Computed values

Calculations on monoclinic N4 Si1 Sn1 Zn2 [Pm] with HSE12 yield a theoretical lowest direct band-gap energy E_dir of 1.555 eV.
Calculations on orthorhombic F1 H1 O1 [P2_12_12_1] (at 4 GPa) with r²SCAN+D4 yield a theoretical lowest direct band-gap energy E_dir of 4.360 eV.
With DD-r²SCANH, we obtain for tetragonal Cd1 Hg1 Mg1 S3 [P-4m2] a theoretical lowest direct band-gap energy E_dir of 2.424 eV.
With DFT-LDA, we obtain for monoclinic Mg1 Nb2 S6 [C2/m] a theoretical lowest direct band-gap energy E_dir of 1.252 eV.
Calculations on Ba3SrNb2O9 [P-3m1] (+3% uniaxial strain along [11-20]) with HSE yield a theoretical lowest direct band-gap energy E_dir of 4.385 eV.
Calculations on monoclinic Li2 S1 Se3 Si1 Sr1 [Cm] with evGW@r²SCAN yield a theoretical lowest direct band-gap energy E_dir of 4.104 eV.
With HSE, we obtain for tetragonal In2 N4 Sc1 Y1 [I-4m2] (+4.5% (001) biaxial strain) a theoretical lowest direct band-gap energy E_dir of 2.449 eV.
With HISS, we obtain for In2Ga2AlAs5 [Imm2] a theoretical lowest direct band-gap energy E_dir of 1.363 eV.
With HSE, we obtain for tetragonal Ca3 Se4 Sn1 [P4/mmm] (-2.4% (001) biaxial strain) a theoretical lowest direct band-gap energy E_dir of 0.504 eV, a strain energy Es of 13.71 meV/atom and a mean in-plane stress (negative in compression) of -3.664 GPa.
Calculations on Se5S3 [P1] (at 4 GPa) with TASK yield a theoretical lowest direct band-gap energy E_dir of 1.804 eV.
Calculations on orthorhombic silicon carbide (SiC) [Imm2] (+1.6% (100) biaxial strain) with mTASK yield a theoretical lowest direct band-gap energy E_dir of 2.324 eV. Measurements on unstrained SiC (3C, F-43m) find a smallest direct gap of 6.0 eV (298 K).
With HSE, we obtain for rhombohedral As1 Ga2 In2 P3 [R3m] (at 0.5 GPa) a theoretical lowest direct band-gap energy E_dir of 0.779 eV.
With r²SCAN, we obtain for tetragonal O5 S1 W2 [P4mm] (+1.5% (110) biaxial strain) a theoretical lowest direct band-gap energy E_dir of 0.960 eV.
Calculations on Cd4ZnSeTe4 [R3m] with HSE yield a theoretical lowest direct band-gap energy E_dir of 1.258 eV.
Calculations on rhombohedral ordered Sc0.5Al0.5N [R-3m] (uniaxial strain ∥ [11-20]: -0.8%) with r²SCANh yield a theoretical lowest direct band-gap energy E_dir of 3.744 eV.
Calculations on monoclinic scandium disilicate (Sc2Si2O7) [P2_1/c] (with the lattice vectors of Y2Si2O7) with DD-r²SCANH yield a theoretical lowest direct band-gap energy E_dir of 7.800 eV.